Computed values

* α-aluminum(III) oxide, Mg–N defect pair (Mg_Al–N_O), lowest formation energy configuration for each q: DFT (r2SCAN) (remark: not checked against measurements) (0/−) acceptor level above the valence band 1.21 eV, pressure coefficient of ε(0/-1) − EV -1 meV/GPa, pressure coefficient of the depth of the (0/-1) charge transition level below the conduction band edge 50 meV/GPa
* monoclinic ZrO2 [P21/c], La on Zr's site next to Nb on Zr's site, in its lowest form at each charge: hybrid DFT (HSE06) (remark: it may have changed its form; not checked against measurements) change in defect formation energy at -2% biaxial strain in the (001) plane for charge state 0 198 meV
* the first intermediate in the aqueous cleavage of the Si-N bond of Si(NH2)3-N(SiH3)2 (a cluster model of silicon nitride) by water (helped by acetic acid), 3 further explicit waters, etchant at 1 mol/L, associative path; at this point: adduct: ωB97M-V/SMD//B3LYP-D4 Wiberg bond index (WBI) for the Si-N bond to the departing group 0.68, charge of the central Si in Knizia's intrinsic atomic orbital scheme 1.70 e, net atomic charge of the leaving N from IAO population analysis -1.33 e, WBI(Si–O, new bond) 0.43
* fully H-covered Si(110) (one terminal H per top Si), surface Si atom (bonded to H and 2 Si, and to O of the adsorbate; 1.4 Å above the adsorbate-free surface's top heavy atom) beside reacted RuO4 (split into HO3Ru (with H from the slab, on Si) and O (on Si)), 0.80 nm⁻² coverage: r²SCAN+rVV10 (remark: other products may be lower) d(Si–H) 1.49 angstrom, r(Si-Si) 2.36 angstrom, surface–adsorbate Si–O bond length 1.63 angstrom